Task: estimate the RPBE-D3//r2SCAN+rVV10 result for W(NtBu)2(NMe2)2 adsorbed on Si(111), with one H on each top Si atom (coverage 0.65 per nm², intact) (remark: not checked against measurements).
Answer: adsorption energy (negative if bound) -0.59 eV

Q: What does r2SCAN+rVV10 give for a C atom (bonded to H, 2 C and Hf; one of 5 alike) of gaseous (cyclopentadienyl)tris(dimethylamido)hafnium (HfCp(NMe2)3) (molecule in isolation)?
A: The d_C-H is 1.08 Å, the C-C bond distance is 1.41 Å and the d_C-Hf is 2.54 Å.

Q: What does HSE06 + Boltzmann transport with a constant mean free path give for Au₂Ga in #36 (crystal structure from r2SCAN, cell edges a, c, b in order of increasing length) (remark: the same calculation in r2SCAN missed its lab check)?
A: The apparent carrier concentration from the magnitude of the mean Hall coefficient at 295 K is 2.01 ×10²² cm⁻³ and the μ_Hall/ℓ (T = 295 K, MFP ℓ in nm) is 1.21 cm2/V·s.

Q: What does r2SCAN with semicore states give for an O atom (bonded to 2 In, 1 Ga and 1 Zn at 2.12 to 2.19 Å) in non-crystalline InGaZnO₄ formed by cooling at 3 kelvin per picosecond (pristine, quenched model 8) (remark: such values missed their lab check; a learned potential made the glass)?
A: The C_Q(¹⁷O) is -2.05 MHz.

Q: What does r2SCAN on r2SCAN+rVV10 geometries give for an unsupported (111) nanosheet comprising 5 cationic layers of orthorhombic Pbcn-ZrO₂ (orientation given for a 5.0 × 5.6 × 5.2 Å bulk cell, each surface carrying 1 adsorbed HF per 48 Å²) (remark: not checked against measurements; the Pbcn crystal isn't quite a minimum; it may have no barrier to the lower form; sensitive to the arrangement of H; only metastable)?
A: The unsigned vacuum potential jump ΔV_vac between opposite faces is 0.00 eV.

Task: estimate the r2SCAN+rVV10 result for a Si atom (bonded to 2 Cl, and to 3 Ru of the surface) of intact adsorbed SiCl2 on bare Ru(0001) surface (0.99 nm⁻² coverage) (remark: at best metastable, as a reacted form is lower).
Answer: distance from Si to its nearest bonded Cl neighbour 2.06 Å, d_max(Si–Cl) 2.22 Å, closest Si–Ru contact distance to the surface 2.34 Å, longest adsorbate–surface Si–Ru bond 2.83 Å and vertical distance above the highest heavy atom of the adsorbate-free surface 1.9 Å

Task: estimate the r2SCAN with half a core hole result for an O atom (neighbours Ga at 1.86 Å (which has 3 O), Ga at 1.94 Å (5 O), In at 2.07 Å (7 O); 3.32 Å from the defect) at an O vacancy (charge 0; the missing O was bonded to 1 In and 2 Ga; nearest metals Ga at 1.6 Å, In at 1.6 Å, Ga at 2.7 Å, Ga at 3.0 Å and In at 3.2 Å) in amorphous In-Ga oxide (In:Ga = 1:1) (remark: such values missed their lab check; a learned potential made the glass).
Answer: O K-edge NEXAFS onset shift referenced to the same atom without the defect -0.64 eV and centre-of-gravity shift of the O K-edge absorption spectrum with respect to the same atom in the defect-free cell -0.16 eV

Task: estimate the PBEsol ΔSCF on HSE06 geometries result for an O atom (bonded to 1 Si at 1.60 Å and 1 Zn at 1.91 Å with an angle of 124°; 3.2 Å from the defect's centre; 0.1 Å into the amorphous SiO2 from the interface) at an O vacancy with added 2 F (charge 0; 1.5 Å into the amorphous InGaZnO4 from the interface) in a stack of amorphous SiO₂ on an amorphous InGaZnO₄ substrate (structural model 2) (remark: atoms' shifts narrowly missed their lab check; one small model of the interface; includes a wider rearrangement of the stack; includes this model's interface dipole).
Answer: O 1s binding energy shift relative to the average inside the defect-free amorphous InGaZnO₄ -0.19 eV, O 1s initial-state shift with respect to the average binding energy in the interior of the amorphous InGaZnO₄ without the defect -1.03 eV and core-hole screening part of the oxygen 1s XPS peak shift from the mean position inside the defect-free amorphous InGaZnO₄ layer 0.84 eV

Q: What does harmonic transition-state theory on r2SCAN+rVV10//rev-vdW-DF2 give for C₂H₂_ads → CHC_ads + H_ads on silicon-terminated CoSi₂(111) (remark: the same calculation in rev-vdW-DF2 missed its lab check on barriers)?
A: The log10(k1/s⁻¹), forward step, T = 200 °C is -5.0, the log10(k1/s⁻¹), forward step, T = 300 °C is -1.8, the log10(k1/s⁻¹), forward step, T = 400 °C is 0.5, the log10 of the reverse rate constant in s⁻¹ at 300 °C, per site at unit coverages is 4.3 and the log10 of the reactive sticking coefficient at 300 °C is 0.0.

Q: What does rev-vdW-DF2 on r2SCAN+rVV10 geometries give for one Y atom on free-standing monolayer h-BN with a four-atom hole (one N and its three neighbours) whose 6 rim atoms each carry one H (remark: the same calculation in r2SCAN+rVV10 missed its lab check)?
A: The binding energy at the most stable site, relative to the free atom (positive = bound) is 0.66 eV, the transition-state energy relative to the isolated atom, for passage through the sheet is 0.10 eV, the energy change from an adatom on the pristine sheet to the most stable site is -0.09 eV and the transition-state energy of through-layer migration, adatom on the pristine layer as reference is 0.67 eV.

Q: What does PBE0-D3(BJ)/SMD//B3LYP-D4 with no outer waters give for the aqueous conversion of [WF6(H2O)] (capped trigonal prismatic, singlet) to [WF6(H2O)2] (dodecahedral, singlet) (balanced with H2O(l)) (remark: not checked against measurements)?
A: The standard-state Gibbs free energy change (25 °C) is 19.6 kJ mol⁻¹.

Q: What does LDA give for the noncentrosymmetric orthorhombic Pca2₁ polymorph of Hf₀.₅Zr₀.₅O₂ ((011)-oriented film, ε = -3% (biaxial), one Hf₁₆Zr₁₆O₆₄ special quasirandom structure, monodomain, x1 along the long cell axis, x3 along P referenced to fluorite) (remark: not checked against measurements)?
A: The elastic constant C44 is 84 GPa, the elastic constant C55 is 104 GPa and the elastic constant C66 is 150 GPa.